Task: estimate the HSE06 result for neutral Ag<sub>i</sub> in Sr-Ag compound Sr<sub>5</sub>Ag<sub>3</sub> in Fmmm, no. 69 (supercell size: 32 atoms, chemical potential limit: Sr-rich) (remark: doubtful: it includes the strain energy of another functional's geometry).
Answer: formation enthalpy 1.08 eV

Q: What does r²SCAN give for neutral antisite vanadium on the yttrium sublattice in scheelite-type yttrium orthovanadate in I4<sub>1</sub>/a, no. 88 (24 atoms per supercell, pure elements as reference)?
A: The formation enthalpy is 5.60 eV.

Q: What does BEEF-vdW give for Ga<sub>Al</sub> in Ni-Cu-Al compound Ni<sub>2</sub>Cu<sub>3</sub>Al<sub>3</sub> in P-62m, no. 189 (1 out of 9)?
A: The substitution energy E<sub>sub</sub> is 0.46 eV.

Q: What does HISS give for Li<sub>Cu</sub> in Ca-Pt-Cu compound Ca<sub>2</sub>Pt<sub>3</sub>Cu in R-3m, no. 166 (1 out of 4)?
A: The density of states N(E) averaged over approximately E<sub>F</sub> ± 0.4 eV is 0.368 states/eV per atom.